Calculated properties

ZnBa2AsSb (P2_1/m) was studied in DFT-PBEsol, where its Hill shear modulus equals 15.01 GPa, its Young's modulus E in the Hill approximation equals 38.55 GPa and its Poisson's ratio (Voigt–Reuss–Hill average) equals 0.284. Within DFT-r2SCAN, a neutral hafnium-on-vanadium antisite in PtVHf2N (P4/mmm) (30 atoms per supercell, pure elements as reference) is found to have a formation energy E_f of -0.30 eV.